First-principles data

compound & case & functional & remark & result \\
\hline
hydroxylated bixbyite In$_{2}$O$_{3}$(111) surface with 3.4 bridging OH/nm² & band of the antisymmetric Hf-Cl stretch of Cl bonded to Hf (mixed with the antisymmetric In-O stretch of OH bonded to three In; the lower in wavenumber of 2 such; one mode per cell) at the reacting site after the step O-H* + HfCl4 → O-HfCl3* + HCl, in-plane cell area of 1.8 nm² & r²SCAN+rVV10 & such values missed their lab check in r2SCAN+rVV10; the product may have lower forms; less sure, as it couples to atoms that were held & harmonic normal-mode frequency 301 cm⁻¹; harmonic vibrational frequency upon H-to-D isotopic substitution 298 cm⁻¹ \\
clean Ge(100)-p(2×2) with buckled dimers & band of the Hf-N stretch of N bonded to two C and Hf (one mode per cell) at the reacting site after the step Hf(NEtMe)4 → Hf(NEtMe)3* + NEtMe*, in-plane cell area of 1.3 nm² & PBEsol & another conformer than in r2SCAN+rVV10; the product may have lower forms & harmonic normal-mode frequency 517 cm⁻¹ \\